B3LYP-D4/C-PCM with 12 explicit outer waters predicts that HBr dissolved in water (singlet) (remark: a species often fell apart among outer waters) has a number of hydrogen bonds donated to the outer waters of 0.00 and a number of hydrogen bonds accepted from the outer waters of 0.00.